{"compound": "Mg₂Hf₂GeO₈", "space_group": "C2", "method": "DFT-PBEsol", "remark": "without LO-TO splitting", "top optical phonon [cm-1]": 680}
{"compound": "CaAu₂GaAl", "space_group": "I4̄m2", "method": "DFT-PBEsol", "volume [Å³/atom]": 19.9}
{"compound": "In₃Al₂As₅", "space_group": "R3m", "system": "at 4 GPa", "method": "DFT-HSE06", "theoretical band gap [eV]": 1.33}
{"compound": "PtPdSi₄", "space_group": "P4/mmm", "system": "at 5 GPa", "method": "DFT-HSE06", "volume [Å³/atom]": 15.3}
{"compound": "Ga₂NAs", "space_group": "R3m", "method": "DFT (LDA)", "volume [Å³/atom]": 16.5}
{"compound": "CaPbTe₂", "space_group": "P4/mmm", "method": "PET-MAD-S 1.6 (machine-learned potential)", "shear modulus (Hill average) [GPa]": 23.09, "Young's modulus (Hill average) [GPa]": 58.21, "elastic constant C11 [GPa]": 72.06, "elastic constant C12 [GPa]": 40.29, "elastic constant C13 [GPa]": 11.15, "elastic constant C33 [GPa]": 95.79}
{"compound": "GaAl₄N₅", "space_group": "R3m", "method": "DFT-PBEsol", "volume [Å³/atom]": 10.7}
{"compound": "SrCaSb", "space_group": "I4/mmm", "system": "at 8 GPa", "method": "LDA+SOC", "remark": "without LO-TO splitting", "top optical phonon [cm-1]": 243}
{"compound": "MgCd₃S₄", "space_group": "R3m", "method": "DFT-HSE06", "theoretical band gap [eV]": 2.45}
{"compound": "Co₃PtN", "space_group": "Pm3̄m", "method": "DFT-r2SCAN", "net moment [μB/atom]": 1.11}
{"compound": "CdZn3S3Se", "space_group": "P3m1", "method": "DFT-r2SCAN", "volume [Å³/atom]": 21.7}
{"compound": "Ba₃In₂O₆", "space_group": "I4/mmm", "system": "+1% biaxial strain in the (110) plane", "method": "DFT-PBEsol", "lowest optical phonon at the zone centre (negative if imaginary) [cm⁻¹]": 50.02, "mean electronic relative permittivity": 4.779, "long-wavelength refractive index (mean over directions)": 2.186}
{"compound": "Cs₃Au₂Cl₂Br₃", "space_group": "I4/mmm", "method": "DFT-r2SCAN", "mean electron mass [m_e]": 0.37}
{"compound": "Sn2TiS2Se4", "space_group": "P3m1", "method": "r2SCAN+D3(BJ)", "energy of formation [eV/atom]": -0.76}
{"compound": "CdNi2Si2", "space_group": "I4/mmm", "method": "WC", "density of states within about 0.2 eV of the Fermi level [states/eV per atom]": 0.492}
{"compound": "MgHfPd₂", "space_group": "Fm3̄m", "system": "+3% biaxial strain in the (111) plane", "method": "DFT-r2SCAN", "remark": "without LO-TO splitting", "top optical phonon [cm-1]": 278}
{"compound": "NaLaTe₂", "space_group": "R3̄m", "method": "DFT-PBEsol", "lowest optical phonon at the zone centre (negative if imaginary) [cm⁻¹]": 89.35, "mean electronic relative permittivity": 7.409, "long-wavelength refractive index (mean over directions)": 2.722, "birefringence (extraordinary less ordinary index)": -0.336}
{"compound": "Cu₂Al₂SeS₃", "space_group": "C2", "system": "+2% uniaxial strain along [010]", "method": "r2SCAN+D3(BJ)", "energy relative to the unstrained cell [meV/atom]": 1.493, "uniaxial stress, positive in tension [GPa]": 1.299}
{"compound": "CaNi3Al2", "space_group": "P6/mmm", "system": "at 2 GPa", "method": "vdW-DF3-opt1", "remark": "doubtful", "density of states within about 0.2 eV of the Fermi level [states/eV per atom]": 0.386}
{"compound": "LiAgTa2O6", "space_group": "R3", "method": "DFT-r2SCAN", "static permittivity": 53.0}
{"compound": "Ge₃N₄", "space_group": "P31c", "system": "+2.4% uniaxial strain along [11-20], other dimensions held", "method": "DFT-PBEsol", "uniaxial stress, positive in tension [GPa]": 7.002}
{"compound": "Z-phase TaCrN", "system": "+1% biaxial strain in the (100) plane", "method": "DFT-r2SCAN", "density of states within about 0.2 eV of the Fermi level [states/eV per atom]": 0.338, "energy relative to the unstrained cell [meV/atom]": 3.927, "mean in-plane stress, positive in tension [GPa]": 5.654}
{"compound": "SrPdZn", "space_group": "P6̄m2", "method": "DFT-PBEsol", "lowest optical phonon at the zone centre (negative if imaginary) [cm⁻¹]": 93.89, "resistivity from phonons at 300 K (in the basal plane) [μΩ cm]": 8.321, "resistivity from phonons at 300 K (along c) [μΩ cm]": 20.12, "electron-phonon coupling constant λ": 0.246, "electrons' mean free path at 300 K [nm]": 14.46}
{"compound": "Cd₂Zn₄SOTe₄", "space_group": "C2", "method": "DFT-HSE06", "theoretical smallest direct gap [eV]": 0.981}
{"compound": "Y₂CN₂O₂", "space_group": "P3̄m1", "method": "DFT-r2SCAN", "lattice constant a [Å]": 3.708, "lattice constant c [Å]": 8.180, "density [g/cm³]": 4.260, "mean distance to the nearest neighbour [Å]": 1.797, "shortest distance from Y to its first shell of neighbours [Å]": 2.225, "longest distance from Y to its first shell of neighbours [Å]": 2.564}
{"compound": "Ba₂MgAlBO₆", "space_group": "R3m", "method": "DFT-PBEsol", "remark": "doubtful: two programs disagree under PBEsol", "birefringence (extraordinary less ordinary index)": -0.046}
{"compound": "Sn₅GeAs₆", "space_group": "Cm", "method": "PET-MAD-S 1.6+D3(BJ) (machine-learned potential)", "energy of formation [eV/atom]": -0.06}
{"compound": "NiSn4", "space_group": "I4/mmm", "system": "-1.2% biaxial strain in the (001) plane", "method": "DFT-r2SCAN", "remark": "without LO-TO splitting", "top optical phonon [cm-1]": 178}
{"compound": "9R-ZnS", "space_group": "R3m", "method": "r2SCAN+D4", "theoretical band gap [eV]": 2.80, "observed": "ZnS (phase not stated): band gap = 3.68 eV (bulk, approximate value)"}
{"compound": "Rh₅PtAu₂Zn₄", "space_group": "I4/mmm", "method": "DFT-PBEsol", "volume [Å³/atom]": 14.0}
{"compound": "HfZrO4", "space_group": "Pc", "system": "+0.5% biaxial strain in the (001) plane", "method": "DFT-r2SCAN", "longest distance from Zr to its first shell of neighbours [Å]": 2.270, "strain normal to the (001) plane [%]": -0.340}
{"compound": "Ti₄SeS", "space_group": "P6̄m2", "method": "revTPSS", "theoretical band gap [eV]": 0.00}